When Al substituting for one Si atom at a depth of 0.5 Å in Si-terminated tetragonal MoSi2(112) is calculated with rev-vdW-DF2, the signed vertical distance of Al above the clean slab's top atoms is -0.28 Å, the off-center displacement of Al is 0.19 Å, the distance from the aluminum atom to its nearest silicon neighbor is 2.58 Å, the distance from the aluminum atom to its nearest molybdenum neighbor is 2.69 Å, the Bader net atomic charge Q(Al) is 1.28 e and the maximum displacement of the host atoms is 0.16 Å.